CrMn2TiZr2 (Cmcm) by DFT-PBEsol => mass density 7.243 g/cm^3, mean distance to the closest neighbouring atom 2.616 angstrom, lattice parameter a 5.034 angstrom, cell length b 8.905 angstrom, unit cell dimension c 8.023 angstrom, Mn–neighbour distance averaged over the 12 closest atoms 2.731 angstrom
Ag5Zr (P4/mmm), (110)-oriented surface, 6.2 Å thick by r2SCAN+SOC => computed bandgap energy 0.00 eV
Ag5Al (P4/mmm), neutral Al interstitial, 24-atom cell by DFT (r2SCAN) => maximum atomic displacement in the host lattice 0.893 angstrom
Pd8Ta (I4/mmm), (100)-oriented surface, 12.4 Å thick by hybrid DFT (HSE06) (remark: doubtful: it includes the strain energy of another functional's geometry) => surface energy σ 1.77 J m-2
BiCl6CsMn (P312), neutral native Bi interstitial (Bi(i)), supercell size: 27 atoms by DFT-PBEsol => maximum atomic displacement in the host lattice 1.916 angstrom
corundum-type V2O3 (R-3c), Br substituting for O, 1 in 24 by DFT (r2SCAN) => lattice parameter a 5.039 angstrom, unit cell dimension c 14.14 angstrom, average nearest-neighbor distance at the 4-coordinate dopant site 2.372 angstrom, volumetric strain based on volume per atom 4.244 %
AlAu2Pd3 (Cmmm), (010)-oriented surface, 12.4 Å thick by DFT (LDA) => computed bandgap energy 0.00 eV
AgCu9 (Cmmm), neutral Cu vacancy (site 3 of 5), 50-atom cell by DFT (r2SCAN) => average outward displacement of the defect's nearest neighbors -0.022 angstrom, maximum atomic displacement in the host lattice 0.098 angstrom